We ran r²SCAN on r²SCAN+rVV10 geometries on a C atom (in a molecule with no bond to the surface; bonded to H and 2 C; one of 5 alike) of intact adsorbed benzaldehyde on amorphous SiO2 with 4.1 OH per nm² (coverage 0.69 per nm²) (remark: one small patch, and a learned potential made the glass; the surface is metastable, as it has a lower form; at best metastable, as a reacted form is lower) and found that its initial-state Bader charge of C (no core hole) is 0.02 e, its Bader charge of C with the core hole (hole charge included) is -1.22 e, its extra electrons in the adsorbate's Bader volumes with the core hole relative to the ground state (overestimate of charge transfer) is 0.07 and its peak-to-peak variation of the initial-state carbon 1s shift among like atoms is 0.34 eV.

When a C atom (in CH3In; bonded to 3 H and In) of reacted InMe3 (split into CH3In (on Al and Ru) and 2 × CH3 (on Al and Ru)) on clean RuAl(110) slab (coverage 1.00 per nm²) is calculated with r²SCAN on r²SCAN+rVV10 geometries (remark: other products may be lower), the initial-state Bader charge of C (no core hole) is -0.39 e.

We ran r²SCAN on r²SCAN+rVV10 geometries on a C atom (in C3H7Cl2Si; bonded to 2 H, C and Si) of reacted Si(nPr)Cl3 (split into C3H7Cl2Si (on O) and Cl (with no bond to the surface)) on amorphous Al2O3 surface with OH at an areal density of 7.2 nm⁻² (coverage 0.90 per nm²) (remark: one small patch, and a learned potential made the glass; the surface is metastable, as it has a lower form; other products may be lower) and found that its initial-state Bader charge of C (no core hole) is -0.71 e, its Bader charge of C with the core hole (hole charge included) is -1.40 e and its extra electrons in the adsorbate's Bader volumes with the core hole relative to the ground state (overestimate of charge transfer) is 0.08.

When a C atom (bonded to 3 H and N; C-N 1.48 Å; one of 5 alike) of intact adsorbed HfCp(NMe2)3 on Mo(110) with half a monolayer of O adsorbed at three-fold hollows in a (2×1) pattern (coverage 0.89 per nm²) is calculated with r²SCAN on r²SCAN+rVV10 geometries (remark: at best metastable, as a reacted form is lower), the initial-state Bader charge of C (no core hole) is 0.30 e, the Bader charge of C with the core hole (hole charge included) is -0.83 e, the extra electrons in the adsorbate's Bader volumes with the core hole relative to the ground state (overestimate of charge transfer) is 0.42 and the peak-to-peak variation of the initial-state carbon 1s shift among like atoms is 0.29 eV.

We ran r²SCAN on r²SCAN+rVV10 geometries on a C atom (bonded to 2 N, and to O of the surface) of intact adsorbed 1,3-dimethylimidazol-2-ylidene on Ru(0001)-p(2×2)-O (θ = 1/4, hcp sites) (coverage 0.99 per nm²) (remark: a bond of the surface opens) and found that its initial-state Bader charge of C (no core hole) is 1.57 e, its Bader charge of C with the core hole (hole charge included) is 0.28 e and its extra electrons in the adsorbate's Bader volumes with the core hole relative to the ground state (overestimate of charge transfer) is 1.52.

We ran r²SCAN on r²SCAN+rVV10 geometries on a C atom (in C5H9O2; bonded to 2 O and C) of reacted tBuCOOH (split into C5H9O2 (on Hf) and H (on O)) on hydroxylated monoclinic HfO2 (-111) facet with 2.3 terminal OH and 2.3 μ-OH groups per nm² (coverage 0.76 per nm²) (remark: other products may be lower) and found that its initial-state Bader charge of C (no core hole) is 1.62 e.

When a C atom (in C2H5S; bonded to 2 H, C and S) of reacted EtSH (split into C2H5S (on In) and H (on O)) on bare bixbyite In2O3(111) (coverage 0.56 per nm²) is calculated with r²SCAN on r²SCAN+rVV10 geometries (remark: other products may be lower), the initial-state Bader charge of C (no core hole) is -0.08 e, the Bader charge of C with the core hole (hole charge included) is -1.05 e and the extra electrons in the adsorbate's Bader volumes with the core hole relative to the ground state (overestimate of charge transfer) is 0.24.

We ran r²SCAN on r²SCAN+rVV10 geometries on a C atom (bonded to H and 2 C, and to Ir of the surface; C-C 1.42 to 1.51 Å, C-surface Ir 2.17 Å; one of 3 alike) of intact adsorbed benzene on Ir(111) with a quarter monolayer of O adsorbed at fcc hollows in a (2×2) pattern (coverage 0.98 per nm²) (remark: a bond of the surface opens) and found that its initial-state Bader charge of C (no core hole) is -0.08 e, its Bader charge of C with the core hole (hole charge included) is -1.15 e, its extra electrons in the adsorbate's Bader volumes with the core hole relative to the ground state (overestimate of charge transfer) is 0.85 and its peak-to-peak variation of the initial-state carbon 1s shift among like atoms is 0.05 eV.

When a C atom (in C7H6O; bonded to 3 C) of reacted benzaldehyde (inserted into a surface Si-N bond) on amorphous Si3N4 slab terminated by NH2 (4.3 nm⁻²) and NH (4.3 nm⁻²) (coverage 0.86 per nm²) is calculated with r²SCAN on r²SCAN+rVV10 geometries (remark: one small patch, and a learned potential made the glass; the surface is metastable, as it has a lower form; other products may be lower), the initial-state Bader charge of C (no core hole) is 0.00 e, the Bader charge of C with the core hole (hole charge included) is -1.21 e and the extra electrons in the adsorbate's Bader volumes with the core hole relative to the ground state (overestimate of charge transfer) is 0.19.

When a C atom (in C3H9Si; bonded to 3 H and Si; one of 2 alike) of the adsorbed product of the step SiMe3(NMe2) → SiMe3* + NMe2* on bare hexagonal La2O3(0001) surface (coverage 0.83 per nm²) is calculated with r²SCAN on r²SCAN+rVV10 geometries (remark: the product may have lower forms), the initial-state Bader charge of C (no core hole) is -0.77 e and the peak-to-peak variation of the initial-state carbon 1s shift among like atoms is 0.15 eV.

When a C atom (bonded to 3 H and N; one of 8 alike) of gaseous tetrakis(dimethylamino)germane (Ge(NMe2)4) (isolated molecule) is calculated with r²SCAN on r²SCAN+rVV10 geometries, the initial-state Bader charge of C (no core hole) is 0.40 e and the Bader charge of C with the core hole (hole charge included) is -0.76 e.

When a C atom (bonded to 3 H and Si; one of 4 alike) of intact adsorbed SiMe3(NHSiMe3) on bare C54-TiSi2(001) (coverage 0.64 per nm²) is calculated with r²SCAN on r²SCAN+rVV10 geometries (remark: the thin slab distorts; the surface is metastable, as it has a lower form; a bond of the surface opens; the hole is probably overscreened in this small cell), the Bader charge of C with the core hole (hole charge included) is -1.45 e and the extra electrons in the adsorbate's Bader volumes with the core hole relative to the ground state (overestimate of charge transfer) is 0.33.